Calculated properties

Calculations on HfCl4 adsorbed on a full inhibitor layer of butanoic acid (bound by nPrCOOH + OH* → C4H7O2* + H2O; 5.0 per nm²) on amorphous HfO₂ film surface with an areal OH density of 6.7/nm² (1.19 nm² cell) with r²SCAN+rVV10 (remark: one patch of a glass that a learned potential made) yield a shortest distance from the molecule's Cl to an inhibitor's H of 2.82 Å and a height of the precursor's Hf above the undisturbed layer's top heavy atom of 1.0 Å.